Crystal; Symmetry; Functional; Ge 4p orbital occupancy per atom; Centre of gravity of the occupied Ge 4p states with respect to the Fermi energy [eV]
Al5Ge5Ta2; Cmcm; r2SCAN meta-GGA; 2.9; -3.56